DFT-r2SCAN gives chalcopyrite MgSiAs2 (I-42d) a crystallographic density Dx of 3.59 g/cm3 and a decomposition energy ΔEd (compound minus competing phases) of -21 meV atom⁻¹.
r2SCAN+rVV10 predicts that spinel NiRh2S4 has a crystallographic density Dx of 5.84 g/cm3, a decomposition energy ΔEd (compound minus competing phases) of 8 meV atom⁻¹, an atomization energy per atom of 4.72 eV atom⁻¹ and a density of states at the Fermi energy of 0.53 per eV per atom.
DFT-r2SCAN gives Ca2Pb3O8 (C2/m) a crystallographic density Dx of 6.95 g/cm3, a decomposition energy ΔEd (compound minus competing phases) of 19 meV atom⁻¹ and an atomization energy per atom of 4.43 eV atom⁻¹.
DFT-r2SCAN gives Na4 O12 Si3 Sn2 (No. 167) a crystallographic density Dx of 3.88 g/cm3, a decomposition energy ΔEd (compound minus competing phases) of 5 meV atom⁻¹ and an atomization energy per atom of 5.25 eV atom⁻¹.
DFT-r2SCAN predicts that Zr6RuBi2 (P-62m) has a crystallographic density Dx of 8.71 g/cm3, a decomposition energy ΔEd (compound minus competing phases) of -5 meV atom⁻¹, an atomization energy per atom of 5.44 eV atom⁻¹ and a density of states at the Fermi energy of 0.91 per eV per atom.
DFT-r2SCAN gives Cu4 Na1 Sb2 (No. 166) a crystallographic density Dx of 6.55 g/cm3, a decomposition energy ΔEd (compound minus competing phases) of 10 meV atom⁻¹, an atomization energy per atom of 3.23 eV atom⁻¹ and a density of states at the Fermi energy of 0.24 per eV per atom.
DFT-r2SCAN predicts that Al2 C3 V5 (No. 166) has a crystallographic density Dx of 5.09 g/cm3, a decomposition energy ΔEd (compound minus competing phases) of 3 meV atom⁻¹, an atomization energy per atom of 5.93 eV atom⁻¹ and a density of states at the Fermi energy of 0.50 per eV per atom.
r2SCAN+rVV10 predicts that rocksalt YN (No. 225) has a crystallographic density Dx of 5.86 g/cm3, a decomposition energy ΔEd (compound minus competing phases) of -345 meV atom⁻¹ and an atomization energy per atom of 6.60 eV atom⁻¹. As measured, YN (Fm-3m) has a density of 5.89 g/cm³ (X-ray density) and a cohesive energy of 1197 kJ/mol (heats of formation).
DFT-r2SCAN gives Nb6C5 (Pmmm) a crystallographic density Dx of 7.71 g/cm3, a decomposition energy ΔEd (compound minus competing phases) of 63 meV atom⁻¹, an atomization energy per atom of 7.61 eV atom⁻¹ and a density of states at the Fermi energy of 0.29 per eV per atom.
DFT-r2SCAN gives Al2 Ca1 Ga2 (No. 139) a crystallographic density Dx of 3.94 g/cm3, a decomposition energy ΔEd (compound minus competing phases) of -35 meV atom⁻¹, an atomization energy per atom of 3.40 eV atom⁻¹ and a density of states at the Fermi energy of 0.31 per eV per atom.
DFT-r2SCAN predicts that Ag1 O6 Ta1 W1 (No. 46) has a crystallographic density Dx of 6.79 g/cm3, a decomposition energy ΔEd (compound minus competing phases) of 39 meV atom⁻¹ and an atomization energy per atom of 6.22 eV atom⁻¹.
DFT-r2SCAN predicts that EuNiN (P42/mmc) has a crystallographic density Dx of 8.00 g/cm3, a decomposition energy ΔEd (compound minus competing phases) of -5 meV atom⁻¹, an atomization energy per atom of 4.70 eV atom⁻¹ and a density of states at the Fermi energy of 0.89 per eV per atom.
DFT-r2SCAN gives N2 Ti3 (No. 12) a crystallographic density Dx of 5.07 g/cm3, an atomization energy per atom of 6.36 eV atom⁻¹ and a density of states at the Fermi energy of 0.497 per eV per atom.
r2SCAN+rVV10 gives Se4 V3 (No. 12) a crystallographic density Dx of 5.83 g/cm3, a decomposition energy ΔEd (compound minus competing phases) of -34 meV atom⁻¹, an atomization energy per atom of 4.71 eV atom⁻¹ and a density of states at the Fermi energy of 0.10 per eV per atom.
DFT-r2SCAN predicts that Mg16 Nb31 O96 Ta1 (No. 1) has a crystallographic density Dx of 5.06 g/cm3, a decomposition energy ΔEd (compound minus competing phases) of 0 meV atom⁻¹ and an atomization energy per atom of 6.52 eV atom⁻¹.
DFT-r2SCAN predicts that Hg5 Pd1 Pr1 (No. 123) has a crystallographic density Dx of 12.24 g/cm3, a decomposition energy ΔEd (compound minus competing phases) of -4 meV atom⁻¹ and a density of states at the Fermi energy of 0.59 per eV per atom.
DFT-r2SCAN predicts that Ge1 Li1 Te2 (No. 2) has a crystallographic density Dx of 4.73 g/cm3, a decomposition energy ΔEd (compound minus competing phases) of -15 meV atom⁻¹ and an atomization energy per atom of 2.99 eV atom⁻¹. In experiments on Ge1 Li1 Te2 (triclinic), the density is 4.9 g/cm³ (X-ray density).
DFT-r2SCAN gives Ge1 Hf1 O4 (No. 141) (ISPIN = 1) a crystallographic density Dx of 7.51 g/cm3 and an atomization energy per atom of 6.40 eV atom⁻¹.
r2SCAN+rVV10 gives Bi6WO12 (R-3) a crystallographic density Dx of 9.38 g/cm3, a decomposition energy ΔEd (compound minus competing phases) of 16 meV atom⁻¹ and an atomization energy per atom of 4.64 eV atom⁻¹.
DFT-r2SCAN predicts that Ni3 Sb4 Zr3 (No. 220) has a crystallographic density Dx of 8.27 g/cm3, a decomposition energy ΔEd (compound minus competing phases) of 17 meV atom⁻¹ and an atomization energy per atom of 4.82 eV atom⁻¹.
DFT-r2SCAN gives Zr5AlSb3 (P63/mcm) a crystallographic density Dx of 7.37 g/cm3, a decomposition energy ΔEd (compound minus competing phases) of -11 meV atom⁻¹, an atomization energy per atom of 5.21 eV atom⁻¹ and a density of states at the Fermi energy of 0.46 per eV per atom.
r2SCAN+rVV10 gives Na1 O4 Sc1 Ti1 (No. 26) a crystallographic density Dx of 3.93 g/cm3, a decomposition energy ΔEd (compound minus competing phases) of 5 meV atom⁻¹ and an atomization energy per atom of 6.38 eV atom⁻¹.
r2SCAN+rVV10 predicts that Ba1 P1 Rb1 S4 (No. 62) has a crystallographic density Dx of 3.29 g/cm3, a decomposition energy ΔEd (compound minus competing phases) of -28 meV atom⁻¹ and an atomization energy per atom of 4.13 eV atom⁻¹.
r2SCAN+U predicts that Cs7 F15 Fe4 (No. 14) has a crystallographic density Dx of 4.65 g/cm3 and a decomposition energy ΔEd (compound minus competing phases) of 9 meV atom⁻¹.
DFT-r2SCAN predicts that zircon-type ScPO4 has a crystallographic density Dx of 3.69 g/cm3, a decomposition energy ΔEd (compound minus competing phases) of -151 meV atom⁻¹ and an atomization energy per atom of 6.29 eV atom⁻¹. In the lab, it shows a density of 3.7 g/cm³ (tetragonal).
DFT-r2SCAN gives Sb1 Si5 Sn18 Zr30 (No. 166) a crystallographic density Dx of 7.35 g/cm3, a decomposition energy ΔEd (compound minus competing phases) of 2 meV atom⁻¹, an atomization energy per atom of 5.49 eV atom⁻¹ and a density of states at the Fermi energy of 0.46 per eV per atom.
r2SCAN+rVV10 gives body-centered cubic Sr a crystallographic density Dx of 2.67 g/cm3, a decomposition energy ΔEd (compound minus competing phases) of 25 meV atom⁻¹, an atomization energy per atom of 1.93 eV atom⁻¹ and a density of states at the Fermi energy of 1.27 per eV per atom. Experimentally, it has a density of 2.52 g/cm³ (γ, bcc, high-temperature phase, actual measurement temperature unclear). Experimentally, Sr (Fm-3m) has a cohesive energy of 164 kJ/mol (0 K).
DFT-r2SCAN gives N1 Zr2 (No. 136) a crystallographic density Dx of 6.74 g/cm3, a decomposition energy ΔEd (compound minus competing phases) of -34 meV atom⁻¹, an atomization energy per atom of 6.77 eV atom⁻¹ and a density of states at the Fermi energy of 0.43 per eV per atom.
DFT-r2SCAN predicts that Nb3AlC2 (P63/mmc) has a crystallographic density Dx of 6.79 g/cm3, a decomposition energy ΔEd (compound minus competing phases) of -1 meV atom⁻¹, an atomization energy per atom of 6.99 eV atom⁻¹ and a density of states at the Fermi energy of 0.24 per eV per atom.
PBE0 predicts that NdZr15O32 (P1) has a crystallographic density Dx of 5.85 g/cm3 and a decomposition energy ΔEd (compound minus competing phases) of 46 meV atom⁻¹.
r2SCAN+rVV10 predicts that SrTe2 (I4/mcm) has a crystallographic density Dx of 5.51 g/cm3, a decomposition energy ΔEd (compound minus competing phases) of 13 meV atom⁻¹ and an atomization energy per atom of 3.66 eV atom⁻¹.
r2SCAN+rVV10 gives Mo31 S64 Zr1 (No. 187) a crystallographic density Dx of 4.89 g/cm3, a decomposition energy ΔEd (compound minus competing phases) of 17 meV atom⁻¹ and an atomization energy per atom of 5.05 eV atom⁻¹.